Calculated properties

crystal  space group  system  theory  result
Nb2 Ta1  Fmmm, no. 69  -2.4% biaxial strain in the (001) plane  DFT (PBE)  maximum first-shell bond length around niobium 2.917 Å; out-of-plane strain ε$_⊥$ for the (001) orientation 3.108 %
N5 Nb3 Ti2  C2/m, no. 12  +2% uniaxial strain along [100]  r2SCAN meta-GGA  maximum first-shell bond length around niobium 2.237 Å; average transverse strain -0.620 %
Nb2 O10 Ta1 V1  P1, no. 1  -  DFT (PBE)  maximum first-shell bond length around niobium 2.241 Å
C3 N3 Nb5 Ti1  Cm, no. 8  -2.4% biaxial strain in the (010) plane  DFT (PBE)  maximum first-shell bond length around niobium 2.264 Å; out-of-plane strain ε$_⊥$ for the (010) orientation 1.684 %
Nb1 O8 Ta1 Y2  P2, no. 3  at 4 GPa  r2SCAN meta-GGA  maximum first-shell bond length around niobium 1.965 Å; relative volume change -2.389 %
Y3NbO7  Cmmm  -  r2SCAN meta-GGA  maximum first-shell bond length around niobium 1.993 Å
Nb2 O5  Pmmn, no. 59  -  DFT (PBEsol)  maximum first-shell bond length around niobium 2.192 Å
Nb2C  Pnma  -0.8% uniaxial strain along [010]  DFT (PBEsol)  maximum first-shell bond length around niobium 2.222 Å; average transverse strain 0.187 %
Mo1 Nb1 O5  Amm2, no. 38  -2.4% biaxial strain in the (001) plane  DFT (PBEsol)  maximum first-shell bond length around niobium 2.000 Å; out-of-plane strain ε$_⊥$ for the (001) orientation 2.385 %
Ta4NbN5  Amm2  -1% biaxial strain in the (001) plane  DFT (PBEsol)  maximum first-shell bond length around niobium 2.230 Å; out-of-plane strain ε$_⊥$ for the (001) orientation 0.579 %
Hf1 Nb3 O8  Cmmm, no. 65  +1.6% uniaxial strain along [100]  DFT (PBEsol)  maximum first-shell bond length around niobium 2.060 Å; average transverse strain -0.392 %
C2 Nb1 Si1  Pm, no. 6  +2.4% biaxial strain in the (001) plane  r2SCAN meta-GGA  maximum first-shell bond length around niobium 2.407 Å; out-of-plane strain ε$_⊥$ for the (001) orientation -1.942 %